optPBE-vdW predicts that Ga4TeSeS2 (P3m1) (2 + 2 superlattice) has a harmonic average of the effective mass of holes over crystal directions of 0.271 m_0. PBEsol gives NaSrZnBi (No. 216) (remark: doubtful: the gap is so narrow that the bands may be inverted) a harmonic average of the effective mass of holes over crystal directions of 0.209 m_0.